DFT results

As for Ge in the film (site 5, with 3 Ti, 2 Ge and 1 Si as neighbours) at a contact of amorphous Ti0.33(Si,Ge)0.67 on Si0.5Ge0.5, sample 4 by r2SCAN (VASP, relaxed) → ΔE_seg (bulk reference) -1.19 eV, electron SBH shift -0.062 eV, V_doped − V_undoped -0.636 Å3
fluorine diffusion along the Si²⁺-O-Si³⁺ bridge (site 4, bond angle 132°) in model C of the Si(110)/SiO2 interface carrying a net charge of -1 by PET-MAD (a learned potential) → Em 2.06 eV
O2 on Pd(111), with oxygen at 1/4 ML by BEEF-vdW (Quantum ESPRESSO, free layers: 2, k points: 12, layers: 4) → Ea for O2 dissociation 0.87 eV, dissociative ΔE_ads of O2 -0.62 eV, electron work function prior to the arrival of O2 6.06 eV
O–Si⁴⁺–O hop of boron around site 34 (∠Si–O–Si = 150° and 149°) in model C of a thick, rough Si(001)–SiO2 interface with a net charge of +1 by HSE06 (CP2K, on relaxed structures, arrangements: 3, auxiliary basis: admm-tz2p) → final-state energy relative to the initial state of the hop -1.59 eV
boron dopant replacing silicon at site 1 of atomic plane 2 (coordinated by 4 Si) at the interface between silicon and amorphous Ti0.50Si0.50, sample 26 by r2SCAN (our DFT code, unrelaxed, k points: 4) → ΔE_seg (bulk reference) -0.68 eV, electron SBH shift 0.177 eV
carbon migration along the Si⁰–Si³⁺–O pathway in model A of the interface between (110) silicon and SiO2 (entry 62, with Si–Si bond length 2.34 Å and Si–O–Si bond angle 150°) under an applied strain of -3.5% by HSE06 (VASP, on a learned potential's structure) → Em 4.00 eV
oxygen on a monolayer of Sc on Sc on Hf(0001) by BEEF-vdW (Quantum ESPRESSO) → adsorption energy of oxygen at a coverage of 1/4 ML -6.05 eV
Ru (10-12) grain boundary with S at interstitial site 1 and O at interstitial site 3 by r2SCAN (CP2K, on a learned potential's structure, mesh ang: 28, transmission mesh ang: 130) → specific resistance AR 0.939 fΩ m²